Calculations on EuSnP in P4/nmm with r2SCAN+rVV10 yield a zz component of the Eu electric-field-gradient tensor in its principal axis system of 13.9 ×10²¹ V/m², a ηQ(Eu) of 0.00, an absolute value of eQV_zz/h at the europium nucleus of 304 MHz, a highest zero-field quadrupole resonance frequency of the Eu nuclei of 91.2 MHz, a zz component of the Sn electric-field-gradient tensor in its principal axis system of -11.6 ×10²¹ V/m² and a ηQ(Sn) of 0.00.
With r2SCAN+rVV10, we obtain for Ba2Mg2Sb2O in P63/mmc a zz component of the Mg electric-field-gradient tensor in its principal axis system of -1.68 ×10²¹ V/m², a ηQ(Mg) of 0.00, an absolute value of eQV_zz/h at the magnesium nucleus of 8.08 MHz, a highest zero-field quadrupole resonance frequency of the Mg nuclei of 2.42 MHz, a zz component of the Sb electric-field-gradient tensor in its principal axis system of -8.53 ×10²¹ V/m² and a ηQ(Sb) of 0.00.